Calculated properties

HgPb₄STe₄ (#107) by PET-OMat-S (machine-learned potential) (remark: without LO-TO splitting) -> highest optical phonon frequency at Γ 185 cm^-1
AgCaCl₄ (#140) by SevenNet-l3i5 (machine-learned potential) (remark: without LO-TO splitting) -> highest optical phonon frequency at Γ 242 cm^-1
C2H7N3O2 (P-1), at 3 GPa by r2SCAN+D3(BJ) (remark: without LO-TO splitting) -> highest optical phonon frequency at Γ 3320 cm^-1
Zn₂AuBaSi (#107) by DFT-PBEsol (remark: without LO-TO splitting) -> highest optical phonon frequency at Γ 263 cm^-1